First-principles data

We ran HSE on BaCaMn2O5 [P4/mmm] (remark: not the ground state) and found that its max. atomic spin moment m$_s$ is 3.686 Bohr magnetons.

When a neutral vacant Sr site (VSr) (next to 6 Au, 3 Ga and 3 Mg) in Sr-Mg-Au-Ga compound Sr$_3$Mg$_2$Au$_4$Ga$_2$ [P$\bar{3}$m1] (44-atom host supercell, chemical potentials taken from the elemental phases) is calculated with optB88-vdW (remark: doubtful: it includes the strain energy of another functional's geometry), the defect formation energy is 2.56 eV.

We ran HSE on a neutral vacant Ta site (VTa) (6-fold site) in tantalum silicide Ta$_3$Si$_2$ [P4/mbm] (Si-rich limit, 30-atom supercell) (remark: doubtful: it includes the strain energy of another functional's geometry) and found that its defect formation energy is 1.00 eV.

When a neutral vacant Br site (VBr) in rubidium rhenium bromide Rb$_2$ReBr$_6$ [Fm$\bar{3}$m] (periodic cell with 36 atoms) is calculated with r²SCAN (remark: not the ground state), the mean outward NN displacement Δr around the defect is -0.031 Å and the displacement d$_{max}$ of the most displaced host atom is 0.227 Å.

When the (11$\bar{2}$0) surface plane of potassium manganese vanadium fluoride KMnVF$_6$ [P312] (10.9 Å thick layer) is calculated with HSE, the max. atomic spin moment m$_s$ is 4.433 Bohr magnetons.

When Cu replacing Mg (CuMg) (10-fold site) in Ba-Mg-Al compound BaMg$_9$Al$_3$ [C2/m] (1 in every 36 substituted) is calculated with r²SCAN (remark: doubtful), the density of states within about 0.4 eV of the Fermi energy is 0.386 states/eV per atom.

When TiNbMo6 [P4/mmm] is calculated with GGA-PBEsol, the density of states within about 0.4 eV of the Fermi energy is 0.637 states/eV per atom.

When Bi3Sb5P6Se2 [Cm] is calculated with PET-OMat-S (machine-learned potential), the bulk modulus B is 37 GPa.

We ran SOGGA on La2Cu3Ga6 [P31m] and found that its density of states within about 0.4 eV of the Fermi energy is 0.543 states/eV per atom.

We ran rMS-RPBEl on the Cu-Sn compound Cu$_3$Sn [Pm$\bar{3}$m] (remark: doubtful: it includes the strain energy of another functional's geometry) and found that its formation energy is 0.01 eV per atom. In the lab, Cu3Sn (ε) shows a formation enthalpy of -31 kJ/mol (298 K).

When a neutral I vacancy (next to 1 Mg and 2 V) in a sheet of MgVI4 (36-atom cell) is calculated with GGA-PBEsol, the electron affinity (EA) is 3.45 eV.

We ran GGA-PBEsol on Hg replacing Ga (HgGa) in L12 Fe$_3$Ga [Pm$\bar{3}$m] (1 in every 8 substituted) and found that its energy of substitution is 1.90 eV.